Simulation summary

With DFT-PBEsol, we obtain for a (010) slab of Pt2GeSi (about 12 Å thick (on the ordered crystal's own axes), with Pb for the outermost Ge) a mean distance to the nearest neighbour of 2.432 Å, a height between the outermost atoms of 11.35 Å and a distance from a replaced site to the nearest atom of the rest of the film of 2.823 Å.

Calculations on the (11-20) surface of TaSiC2 (P3m1) (8.0 Å film) with DFT-PBE yield a mean distance to the nearest neighbour of 1.919 Å, a distance between the film's outermost nuclei of 6.697 Å and a shortest distance between two atoms of 1.816 Å.

With DFT-PBEsol, we obtain for a (110) slab of tetragonal NiFe2Ru (P4/mmm) (8.4 Å film) a mean distance to the nearest neighbour of 2.437 Å, a distance between the film's outermost nuclei of 6.841 Å and a shortest distance between two atoms of 2.401 Å.

Calculations on a (100) slab of rutile vanadium dioxide (P42/mnm) (6.9 Å film) with DFT-PBE yield a mean distance to the nearest neighbour of 1.842 Å, a distance between the film's outermost nuclei of 6.540 Å and a shortest distance between two atoms of 1.788 Å.

Calculations on the (100) surface of InGa2PAs2 (I-4m2) (4.0 Å film) with DFT-PBEsol yield a mean distance to the nearest neighbour of 2.388 Å, a distance between the film's outermost nuclei of 3.862 Å and a shortest distance between two atoms of 2.278 Å.

With DFT-PBEsol, we obtain for a (010) slab of monoclinic InAl5As6 (Cm) (18.3 Å film) a mean distance to the nearest neighbour of 2.463 Å, a distance between the film's outermost nuclei of 17.07 Å and a shortest distance between two atoms of 2.425 Å.

Calculations on a two-dimensional structure of orthorhombic MoWSe4 (Pmma) (1 layer) with PBE+D3(BJ) yield a mean distance to the nearest neighbour of 2.532 Å, a height between the outermost atoms of 3.360 Å, a lattice constant a of 3.284 Å and a lattice constant b of 5.690 Å.

With DFT-PBEsol, we obtain for a (110) slab of monoclinic Ni4MoTi (C2/m) (5.0 Å film) a mean distance to the nearest neighbour of 2.402 Å, a distance between the film's outermost nuclei of 3.905 Å and a shortest distance between two atoms of 2.387 Å.

With DFT-PBEsol, we obtain for a (10-10) slab of trigonal Al2Ti4CN (P-3m1) (13.0 Å film) a mean distance to the nearest neighbour of 2.232 Å, a distance between the film's outermost nuclei of 11.81 Å and a shortest distance between two atoms of 2.001 Å.

With rev-vdW-DF2, we obtain for a two-dimensional structure of monoclinic PtSn2SSe5 (Cm) (1 layer) a mean distance to the nearest neighbour of 2.578 Å, a height between the outermost atoms of 3.255 Å, a lattice constant a of 3.771 Å and a lattice constant b of 19.47 Å.

With DFT-PBEsol, we obtain for a (10-10) slab of trigonal lutetium trifluoride (LuF3) (P-3m1) (9.9 Å film) a mean distance to the nearest neighbour of 2.162 Å, a distance between the film's outermost nuclei of 8.804 Å and a shortest distance between two atoms of 2.102 Å.

With DFT-PBE, we obtain for a (110) slab of rocksalt cesium chloride (Fm-3m) (7.5 Å film) a mean distance to the nearest neighbour of 3.459 Å, a distance between the film's outermost nuclei of 4.792 Å and a shortest distance between two atoms of 3.458 Å.

With DFT-PBE, we obtain for a two-dimensional structure of TiHfS6 a mean distance to the nearest neighbour of 2.306 Å, a height between the outermost atoms of 5.798 Å, a lattice constant a of 3.525 Å, a lattice constant b of 5.091 Å, a mean distance from Hf to its 8 nearest neighbours of 2.619 Å and a mean distance from Ti to its 8 nearest neighbours of 2.558 Å.

Calculations on a (11-20) slab of trigonal Mg2SSe (P3m1) (6.2 Å film) with DFT-PBE yield a mean distance to the nearest neighbour of 2.451 Å, a distance between the film's outermost nuclei of 4.568 Å and a shortest distance between two atoms of 2.374 Å.

With DFT (LDA), we obtain for a (0001) slab of rhombohedral MnW3 (R-3m) (3.6 Å film) a mean distance to the nearest neighbour of 2.335 Å, a distance between the film's outermost nuclei of 2.116 Å and a shortest distance between two atoms of 2.116 Å.

Calculations on a (10-11) slab of hcp iron (P63/mmc) (11.2 Å film) with DFT-PBE (remark: doubtful) yield a mean distance to the nearest neighbour of 2.361 Å, a distance between the film's outermost nuclei of 9.479 Å and a shortest distance between two atoms of 2.299 Å.

Calculations on a two-dimensional structure of trigonal HfSeTe (P3m1) (1 layer) with PBE+D3(BJ) yield a mean distance to the nearest neighbour of 2.738 Å, a height between the outermost atoms of 3.362 Å and a lattice constant a of 3.817 Å.

With DFT-PBE, we obtain for a (001) slab of tetragonal Ni4W (I4/m) (3.6 Å film) a mean distance to the nearest neighbour of 2.401 Å, a distance between the film's outermost nuclei of 1.725 Å and a shortest distance between two atoms of 2.401 Å.

With rev-vdW-DF2, we obtain for a two-dimensional structure of orthorhombic carbon (C) (Fmmm) (1 layer) a mean distance to the nearest neighbour of 1.423 Å, a height between the outermost atoms of 0.000 Å and a lattice constant a of 2.465 Å.

Calculations on a (110) slab of tetragonal Al3NiRu (I4mm) (6.5 Å film) with DFT-PBE yield a mean distance to the nearest neighbour of 2.502 Å, a distance between the film's outermost nuclei of 4.652 Å and a shortest distance between two atoms of 2.388 Å.

Calculations on the (10-10) surface of BaTaS3 (P63/mmc) (17.6 Å film) with DFT-PBEsol yield a mean distance to the nearest neighbour of 2.630 Å, a distance between the film's outermost nuclei of 15.90 Å and a shortest distance between two atoms of 2.453 Å.

With r2SCAN+D3(BJ), we obtain for a sheet of SnPt2S6 (P-31m) (1 layer) a mean distance to the nearest neighbour of 2.408 Å, a height between the outermost atoms of 2.640 Å and a lattice constant a of 6.167 Å.

Calculations on a (100) slab of orthorhombic MoGeSi (Pmn21) (6.8 Å film) with DFT-PBE yield a mean distance to the nearest neighbour of 2.519 Å, a distance between the film's outermost nuclei of 5.355 Å and a shortest distance between two atoms of 2.461 Å.

With DFT (r2SCAN), we obtain for the (001) surface of Pb3SSe2 (Immm) (12.8 Å film) a mean distance to the nearest neighbour of 2.852 Å, a distance between the film's outermost nuclei of 10.79 Å and a shortest distance between two atoms of 2.774 Å.